Simulation summary

According to ωB97X-D3(BJ), gaseous RuI(CO)2⁻ (singlet, anion of: dicarbonyliodoruthenium) has a d(Ru–I) of 2.638 Å, a Ru–C interatomic distance (central atom to ligand) of 1.790 Å, a C–Ru–C interatomic angle of 83 degrees, a smallest angle subtended at ruthenium by its carbon and iodine neighbours of 135 degrees and a maximum bond angle θ(C-Ru-I) of 142 degrees.
At the ωB97X-D3(BJ) level, gaseous RuI2(CO)2⁻ (doublet, anion of: dicarbonyldiiodoruthenium) shows a Ru–I interatomic distance (central atom to ligand) of 2.690 Å, a Ru–C interatomic distance (central atom to ligand) of 1.853 Å, a C–Ru–C interatomic angle of 93 degrees, a smallest angle subtended at ruthenium by its carbon and iodine neighbours of 87 degrees, a maximum bond angle θ(C-Ru-I) of 180 degrees and an I–Ru–I interatomic angle of 93 degrees.